Simulation summary

formula  symmetry  case  method  net Bader charge of one silicon atom located 3.6 Å from the centre of the defect [e]  net Bader charge of one silicon atom located 4.7 Å from the centre of the defect [e]
quartz (silicon(IV) oxide)  P3₂21, #154  F interstitial, in the q = -1 charge state  DFT-r2SCAN  3.23  3.22